compound & symmetry & method & result \\
\hline
BeSiP$_2$ & I$\bar{4}$2d & PET-OMAD-S (machine-learned potential) & Voigt–Reuss–Hill shear modulus 62.47 GPa; VRH Young's modulus 153.3 GPa; stiffness matrix element C11 151.7 GPa; stiffness matrix element C12 62.21 GPa; stiffness matrix element C13 64.28 GPa; stiffness matrix element C33 156.3 GPa \\
SnRaLiNaSe$_4$ & I$\bar{4}$ & PET-MAD-S 1.6 (machine-learned potential) & Voigt–Reuss–Hill shear modulus 13.83 GPa; VRH Young's modulus 35.88 GPa; highest Gamma-point phonon wavenumber of the calculated cell 305.6 cm⁻¹; ΔE$_{mix}$ vs. I$\bar{4}$2m Li$_2$RaSnSe$_4$ and I$\bar{4}$2m Na$_2$RaSnSe$_4$ -8.523 meV/atom; isotropic Poisson ratio (VRH) 0.297; longitudinal wave velocity of the polycrystalline aggregate 3.162 km s⁻¹ \\
BiCa$_2$SbO$_6$ & C2/m & GGA-PBEsol & Voigt–Reuss–Hill shear modulus 51.56 GPa; VRH Young's modulus 137.2 GPa; isotropic Poisson ratio (VRH) 0.331; longitudinal wave velocity of the polycrystalline aggregate 5.796 km s⁻¹; polycrystalline transverse sound velocity 2.916 km s⁻¹ \\
SnSi$_2$ & I$\bar{4}$m2 & PET-OMAD-S (machine-learned potential) & Voigt–Reuss–Hill shear modulus 33.66 GPa; VRH Young's modulus 86.36 GPa; stiffness matrix element C11 118.6 GPa; stiffness matrix element C12 31.45 GPa; stiffness matrix element C13 49.54 GPa; stiffness matrix element C33 98.01 GPa \\
MoWTaTi & Pmmm & PET-MAD-S 1.6 (machine-learned potential) & Voigt–Reuss–Hill shear modulus 47.35 GPa; VRH Young's modulus 130.6 GPa; isotropic Poisson ratio (VRH) 0.380; longitudinal wave velocity of the polycrystalline aggregate 4.360 km s⁻¹; polycrystalline transverse sound velocity 1.921 km s⁻¹; Debye temperature (elastic) 253.8 K \\
Nowotny–Juza CdLiP & - & GGA-PBEsol & Voigt–Reuss–Hill shear modulus 39.45 GPa; VRH Young's modulus 97.16 GPa; stiffness matrix element C11 107.6 GPa; stiffness matrix element C12 36.69 GPa; stiffness matrix element C44 42.35 GPa \\
Au$_3$N & Pm$\bar{3}$m & GGA-PBEsol & Voigt–Reuss–Hill shear modulus 23.56 GPa; VRH Young's modulus 66.36 GPa; stiffness matrix element C11 209.0 GPa; stiffness matrix element C12 76.00 GPa; stiffness matrix element C44 9.68 GPa \\
MgBeCu2F8 & P-1 & SevenNet-l3i5 (machine-learned potential) & Voigt–Reuss–Hill shear modulus 35.39 GPa; VRH Young's modulus 92.50 GPa; highest Gamma-point phonon wavenumber of the calculated cell 551.7 cm⁻¹; isotropic Poisson ratio (VRH) 0.307; longitudinal wave velocity of the polycrystalline aggregate 5.591 km s⁻¹; polycrystalline transverse sound velocity 2.952 km s⁻¹ \\
Cd$_4$SSe$_2$Te & I$\bar{4}$2m & Stillinger-Weber (force field) & Voigt–Reuss–Hill shear modulus 29.66 GPa; VRH Young's modulus 74.84 GPa; stiffness matrix element C11 84.68 GPa; stiffness matrix element C12 36.26 GPa; stiffness matrix element C13 36.25 GPa; stiffness matrix element C33 83.57 GPa \\
Ga$_5$In$_2$Sb$_7$ & R3m & PET-OMAD-S (machine-learned potential) & Voigt–Reuss–Hill shear modulus 23.32 GPa; VRH Young's modulus 59.66 GPa; stiffness matrix element C11 80.59 GPa; stiffness matrix element C12 28.56 GPa; stiffness matrix element C13 24.35 GPa; stiffness matrix element C33 89.47 GPa \\
RhPdZnAl & P4mm & PET-OMat-S (machine-learned potential) & Voigt–Reuss–Hill shear modulus 61.73 GPa; VRH Young's modulus 163.9 GPa; stiffness matrix element C11 211.2 GPa; stiffness matrix element C12 138.9 GPa; stiffness matrix element C13 132.2 GPa; stiffness matrix element C33 199.1 GPa \\
AlMo$_6$Ge & Pm$\bar{3}$ & PET-OMAD-S (machine-learned potential) & Voigt–Reuss–Hill shear modulus 130.4 GPa; VRH Young's modulus 329.2 GPa; highest Gamma-point phonon wavenumber of the calculated cell 348.0 cm⁻¹; ΔE$_{mix}$ vs. Pm$\bar{3}$n Mo$_3$Ge and Pm$\bar{3}$n Mo$_3$Al -11.76 meV/atom; isotropic Poisson ratio (VRH) 0.262; longitudinal wave velocity of the polycrystalline aggregate 6.541 km s⁻¹ \\